First-principles data

Q: What does r2SCAN give for B4 S1 Sn1 Ti4 (space group P-6m2, No. 187)?
A: The mean atomic volume is 12 Å3/atom.